Within r²SCAN+rVV10, glassy Ge17Se55S28 (remark: a learned potential made the glass) is found to have an average Ge Born effective charge Z* of 2.42 e, an average S Born effective charge Z* of -0.87 e and an average Se Born effective charge Z* of -0.30 e.